{"formula": "amorphous In-Ga-Zn-O (In:Ga:Zn = 1:2:1)", "case": "H atom (neighbours Zn at 1.78 Å (which has 4 O), In at 1.85 Å (5 O); nearest O at 2.27 and 2.36 Å) at an O vacancy with one H 2.3 Å away (charge -1; as H on metal; the missing O was bonded to 1 In, 2 Ga and 1 Zn; the metals nearest to the vacant site are Ga at 1.6 Å, In at 1.7 Å, Ga at 2.5 Å, Zn at 2.6 Å and In at 3.7 Å)", "xc": "HSE06 on r²SCAN geometries", "remark": "such values missed their lab check, which had only other elements; a learned potential made the glass; metals trap two of the electrons, and in HSE06 such forms are almost never as stable as charge +1", "²H quadrupole coupling C_Q (eQV_zz/h) [MHz]": 0.070, "quadrupolar asymmetry": 0.18}
{"formula": "reaction SiH3N(CH3)2* → N(CH3)2* + SiH3* on Ni/Si-terminated NiSi(111) precovered with 1.9 (EtCp) per nm²", "case": "lateral cell area: 1.54 nm²", "xc": "RPBE//rev-vdW-DF2", "remark": "the reactant is unbound in this method, so this means little", "energy barrier for the surface reaction from the adsorbed initial state [eV]": 0.22}
{"formula": "initially bare anatase TiO2(001), after replacing 3.1 O per nm² by S", "case": "1.28 nm² cell", "xc": "HSE06//r²SCAN+rVV10", "remark": "the starting surface has a lower form", "highest occupied energy level in the top half of the slab with respect to vacuum [eV]": -6.82, "lowest unoccupied state in the upper half of the slab, referenced to the vacuum level [eV]": -5.26}
{"formula": "Ta", "sg": "Im-3m", "case": "Sb on Ta's site", "xc": "RPBE on r²SCAN geometries", "remark": "not checked against measurements", "solution energy of Sb relative to bulk Sb [eV]": -0.14}
{"formula": "amorphous In-Ga-Zn-O (In:Ga:Zn = 3:1:2)", "case": "O atom (neighbours Zn at 1.91 Å (which has 4 O), Zn at 1.92 Å (4 O), In at 2.07 Å (5 O)), no defects, quench #5, broadening = 1 eV, energy calibrated to expt. ZnO peak", "xc": "r²SCAN with half a core hole", "remark": "such values missed their lab check; a learned potential made the glass", "oxygen K-edge photoabsorption onset (defined by σ reaching 0.25 Mb) [eV]": 531.39, "intensity-weighted mean energy of the O K-edge absorption (528–548 eV) [eV]": 538.61, "O K-edge NEXAFS peak energy (sole peak) [eV]": 536.6}
{"formula": "dissociation of adsorbed BH₂OC(CH₃)(CHC(CH₃)(O)) into adsorbed BHOC(CH₃)(CHC(CH₃)(O)) and an adsorbed H atom on the (211) surface of Ir", "xc": "RPBE//rev-vdW-DF2", "remark": "a bond is so stretched that an adsorbate may be little more than its pieces; a lower, chelated state may have been missed; the path may not begin at the reactant's pose; no saddle, as the path falls straight to the products", "maximum energy along the proposed reaction path, relative to the adsorbed reactant [eV]": 0.18}
{"formula": "wurtzite InN", "sg": "P6₃mc, No. 186", "case": "Ag at an interstitial site", "xc": "DD-RSH-CAM + a hydrogenic model with r²SCAN's band mass", "remark": "an unsure finite-size correction; a lower state may be missing; less sure for a partly filled d or f shell; this method missed its lab check", "(1+/0) thermodynamic transition level above the valence band edge [eV]": 0.68, "(1+/0) thermodynamic transition level below the conduction band edge [eV]": 0.00}
{"formula": "V_O in a-In-Zn-O (In:Zn = 1:1)", "xc": "HSE06 (relaxed in HSE06)", "remark": "a learned potential made the glass; not checked against measurements", "sample-to-sample σ of the long-range Em referenced to the deepest site, q = +2 [eV]": 0.13}
{"formula": "pristine rutile GeO₂(110) after substitution of 2 F for each of 1.9 O/nm²", "case": "A = 1.07 nm² per surface cell", "xc": "HSE06//r²SCAN+rVV10", "remark": "sensitive to the slab's thickness", "highest occupied energy level in the top half of the slab with respect to vacuum [eV]": -9.68, "lowest unoccupied state in the upper half of the slab, referenced to the vacuum level [eV]": -5.52}
{"formula": "a free-standing (111) film of 6 cation layers cut from polar orthorhombic (Pca21) Hf0.5Zr0.5O2", "case": "polar axis c, Hf and Zr in alternate planes, 1×2 cell, with 2 × (OH⁻ added on the positive face and H⁺ added on the negative face), doped with 1 Si for Hf per 91 Å² cell, dopants in the middle layers", "xc": "PBEsol on r²SCAN+rVV10 geometries", "remark": "not checked against measurements; sensitive to the arrangement of H; its sign can depend on which middle layer the dopants took", "doping-induced shift of the vacuum level at the positive polar face relative to that at the negative polar face [eV]": 0.00}
{"formula": "RuTi", "sg": "Pm-3m", "case": "Ag migration by the vacancy mechanism, on Ru's site, paired with a vacancy of Ru, rich limits set by the pure elements or spontaneous vacancies, ignoring other compounds", "xc": "optB86b-vdW on r²SCAN geometries", "remark": "the same calculation in r2SCAN missed its lab check; an upper bound; diffusion in real samples may be far faster", "Ea for diffusion, equilibrium cv, Ru-rich [eV]": 6.39, "Ea for diffusion, equilibrium cv, Ti-rich [eV]": 4.86}
{"formula": "rhombohedral BaTiO₃", "sg": "R3m, No. 160", "case": "Ag at an interstitial site", "xc": "DFT-HSE06", "remark": "a lower state may be missing; this method missed its lab check on levels", "ZPL (e⁻ capture at q = +2) [eV]": 2.23, "lattice reorganization energy λ (e⁻ capture, initial q = +2) [eV]": 1.20, "average phonon energy for electron capture in charge state +2 [meV]": 68, "lower bound on the HR factor for electron capture at charge +2": 17.7, "classical energy barrier to non-radiative electron capture by the defect in charge state +2 [eV]": 0.22, "luminescence band maximum for radiative capture of an electron by the defect with charge +2 [eV]": 1.03}
{"formula": "amorphous In-Ga-Zn-O (In:Ga:Zn = 2:1:2)", "case": "O atom (bonded to 1 Ga and 3 Zn; 3.47 Å from the defect) at an O vacancy holding two H (charge +2; as one H on metal and a hydroxyl; the missing O was bonded to 2 In and 1 Zn; nearest metals In at 1.8 Å, Zn at 2.5 Å, Zn at 2.7 Å, In at 2.8 Å and Zn at 3.2 Å)", "xc": "DFT-r2SCAN", "remark": "not checked against measurements; a learned potential made the glass; the structure isn't a minimum in HSE06; includes a lasting rearrangement of the glass; without the cell's charged background, about 0.2 eV higher per unit of positive charge; with the core hole its sign may differ", "initial-state oxygen 1s core-electron binding energy minus its mean value in the film without defects [eV]": 0.32, "initial-state chemical shift of the O 1s XPS binding energy from the same atom's defect-free value [eV]": -0.16}
{"formula": "amorphous Si₃N₄ surface terminated with 4.3 NH₂ and 4.3 NH groups per nm²", "case": "band of the antisymmetric N-H stretch of NH2 bonded to Si (the higher in wavenumber of 2 such; one mode per cell) at the reacting site after the step N-H* + SiMe3(NMe2) → N-SiMe3* + HNMe2, A_cell = 1.2 nm²", "xc": "DFT-PBEsol", "remark": "not checked against measurements; one small patch, and a learned potential made the glass; the product may have lower forms; rough, from few k-points", "per-cell infrared absorption intensity summed over x and y in the surface plane [km/mol]": 56}
{"formula": "rhombohedral LaAlO3", "sg": "R-3c", "case": "Ca on Al's site", "xc": "DD-RSH-CAM", "remark": "r2SCAN misplaces the host's 4f levels; a charge may not be stable; the host's gap may be too wide; this method missed its lab check", "(0/1-) thermodynamic transition level above the valence band edge [eV]": 1.36, "(0/1-) thermodynamic transition level below the conduction band edge [eV]": 5.06}
{"formula": "MgAl2O4 spinel", "sg": "Fd-3m", "case": "interstitial Fe", "xc": "DD-RSH-CAM", "remark": "a lower state may be missing; less sure for a partly filled d or f shell; the host's gap may be too wide; this method missed its lab check", "(3+/2+) thermodynamic transition level above the valence band edge [eV]": 3.78, "(3+/2+) thermodynamic transition level below the conduction band edge [eV]": 5.46, "(2+/1+) thermodynamic transition level above the valence band edge [eV]": 7.17, "(2+/1+) thermodynamic transition level below the conduction band edge [eV]": 2.07, "(1+/1-) thermodynamic transition level above the valence band edge [eV]": 8.52, "(1+/1-) thermodynamic transition level below the conduction band edge [eV]": 0.71}
{"formula": "Co", "sg": "P63/mmc", "case": "free-standing 0.79 nm thick (0001) film, 4 atomic layers, with 9.6 F atoms/nm² adsorbed in an ordered layer on the top face, 300 K, current along [11-20]", "xc": "r²SCAN on rescaled PBEsol geometries", "remark": "not checked against measurements; a lower magnetic state may have been missed", "ballistic-limit G/W (chemical potential shift Δμ = -0.2 eV) [G₀/nm]": 9.01, "ballistic-limit G/W (chemical potential shift Δμ = -0.1 eV) [G₀/nm]": 8.68, "ballistic-limit G/W (chemical potential shift Δμ = +0.1 eV) [G₀/nm]": 7.84, "ballistic-limit G/W (chemical potential shift Δμ = +0.2 eV) [G₀/nm]": 8.46}
{"formula": "the intermediate in the aqueous cleavage of the Si-N bond of SiF3-NHSi(CH3)3 (a cluster model of SiCN) by HF with H3O⁺", "case": "3 further explicit waters, etchant at 1 mol/L, its parts already together, associative path; at this point: adduct", "xc": "B3LYP-D4/C-PCM", "Si-N bond distance (bond to the leaving group) [Å]": 1.898}
{"formula": "gaseous methanol (MeOH)", "case": "C atom (bonded to 3 H and O), isolated molecule", "xc": "all-electron r²SCAN ΔSCF on r²SCAN+rVV10 geometries", "C 1s XPS peak shift in binding energy, referenced to C with 4 bonded H neighbours in CH₄ vapour [eV]": 1.63}
{"formula": "freestanding (111)-oriented Hf₀.₅Zr₀.₅O₂ thin film 6 cation layers thick, cut from the ferroelectric orthorhombic Pca2_1 phase", "case": "polar axis c, Hf and Zr in alternate planes, with 1 × (OH⁻ added on the positive face and H⁺ added on the negative face), doped with 2 Y for Hf and 1 O vacancy per 45 Å² cell, dopants in the middle layers", "xc": "r²SCAN+rVV10", "remark": "not checked against measurements; the doped film is only metastable; sensitive to the arrangement of H; its sign can depend on which middle layer the dopants took", "doping-induced shift of the vacuum level at the positive polar face relative to that at the negative polar face [eV]": 0.08}
{"formula": "diffusion of the Ir vacancy along the Σ5 (310)[001] symmetric tilt grain boundary in CsCl-type IrAl", "xc": "DFT-PBEsol", "remark": "not checked against measurements", "migration barrier in the easiest direction minus the bulk's, plus the segregation energy [eV]": -1.19}
{"formula": "amorphous HfAl2O5", "case": "reaction Hf-O + NH3 → Hf-NH2 + H-O of one molecule with one Hf-O bond, at one 3.89 Å bond picked for a low transition state, with the attacked Hf bonded to 6 O, and the leaving O to 1 Al and 2 Hf at angles of 64°, 67° and 134° to the bond, at the transition state", "xc": "r²SCAN+rVV10", "remark": "a learned potential made the glass; other bonds change too; the attacked bond doesn't fully break; a higher saddle may lie on the way", "partial-Hessian imaginary frequency (remaining host atoms fixed) [cm⁻¹]": 650, "Hf···O separation of the attacked centre and the leaving atom [Å]": 3.83, "Hf–N_mol distance at the attacked Hf [Å]": 2.37, "internuclear distance r from the transferred H to the N of the attacking molecule [Å]": 1.28, "distance between the leaving-group oxygen and the transferring hydrogen [Å]": 1.21}
{"formula": "Al₂SbAs", "sg": "P-4m2, No. 115", "case": "Sn substitutional on Sb, ordered alloy", "xc": "r²SCAN+rVV10 with HSE06 band edges", "remark": "spin-orbit coupling matters here, and is left out; this method missed its lab check", "(0/1-) thermodynamic transition level above the valence band edge [eV]": 0.63, "(0/1-) thermodynamic transition level below the conduction band edge [eV]": 0.71}
{"formula": "one Re atom on free-standing monolayer 1T-ZrS2 with one S vacancy in the upper face", "xc": "r²SCAN+rVV10", "remark": "this method missed its lab check", "depth of the deepest binding site below the free-atom energy (positive if bound) [eV]": 5.21, "energy at the penetration transition state, referenced to the free atom [eV]": -3.05, "ΔE at the most stable site vs. bulk Re [eV]": 2.75, "energy relative to bulk Re at the transition state for passing through [eV]": 4.91, "energy of the lowest-energy site referenced to the adatom on the pristine sheet [eV]": -0.85, "energy difference between the penetration transition state and an adatom on the pristine sheet, positive if the transition state is higher [eV]": 1.31}